Calculated properties

Calculations on a Ga-for-Si substitution (next to 4 Co) in Co₃NiSi₈ (#47) (1 out of 16) with r2SCAN yield a substitution energy of 0.66 eV.